DFT results

compound, space group, case, theory, remark, result
monoclinic In5GaAs5Sb, "Cm, No. 8", "neutral lithium interstitial, 36-atom cell, μ_i = μ_i(pure element)", r2SCAN, doubtful, defect formation energy -0.23 eV
monoclinic Ag2CO3, -, "ruthenium at the silver position, 1 of 12 replaced", PBEsol, "doubtful: differences from other cells or methods may come from unequal k-meshes, smearings or other settings", largest spin moment on one atom 1.599 μB
monoclinic Co2NiPt3Cu8, "C2, No. 5", -, MACE-MPA-0 (machine-learned potential), -, volume 12.7 Å³/atom
orthorhombic HgZnS2(010) surface, "Pmc2_1, No. 26", 13.8 Å slab, vdW-DF-C09, -, surface energy 0.47 J/m2
orthorhombic WMoSeTe3, "Pmm2, No. 25", "antimony at the tellurium position (site 1 of 3), 1 of 12 replaced", r2SCAN, doubtful: it includes the strain energy of another functional's geometry, substitution energy 1.33 eV
In6GaAlN8, P3m1, "neutral He interstitial, 32-atom cell, from the pure elements", rev-vdW-DF2, doubtful: it includes the strain energy of another functional's geometry, defect formation energy 1.20 eV
monoclinic InGa3As2Sb2, "C2, No. 5", "neutral missing indium atom, 32-atom cell, μ_i = μ_i(pure element)", PET-OMAD-S (machine-learned potential), -, defect formation energy 2.24 eV
Co4AsSb3, Pmm2, "neutral As interstitial, 32-atom cell, from the pure elements", PET-OMat-S (machine-learned potential), doubtful: a label or description may not fit the structure that was computed, defect formation energy 2.27 eV
orthorhombic CaAg2GeS4, "I222, No. 23", -, PBEsol, -, bulk modulus 49 GPa
tetragonal Ag2CdSiTe4, "I-42m, No. 121", -, MACE-MPA-0+D3(BJ) (machine-learned potential), -, energy of formation -0.09 eV/atom
monoclinic ZrCuAl2, "C2/m, No. 12", "tantalum at the zirconium position (16-fold site), 1 of 9 replaced", PBEsol, -, substitution energy 0.85 eV
hexagonal Zr2TiN(11-20) surface, "P6_3/mmc, No. 194", 6.3 Å slab, PBEsol, -, density of states within about 0.2 eV of the Fermi level 1.359 states/eV per atom
NiAs-type PdTe, -, -, PBEsol, -, density of states within about 0.4 eV of the Fermi level 0.503 states/eV per atom
cubic VRu2Zn(110) surface, "Fm-3m, No. 225", 6.3 Å slab, r2SCAN, -, mean distance to the nearest neighbour 2.480 Å; distance between the film's outermost nuclei 4.970 Å; shortest distance between two atoms 2.421 Å
La4YCu5, P4/mmm, "(110) surface, 5.0 Å film", r2SCAN, -, surface energy 0.85 J/m2
trigonal Sr2PtSn6(0001) surface, "P-3m1, No. 164", 18.0 Å slab, HSE06, "doubtful: the cells may differ in a second way, such as a distortion that only some of them made, so their differences needn't come from the stated change", density of states within about 0.2 eV of the Fermi level 0.523 states/eV per atom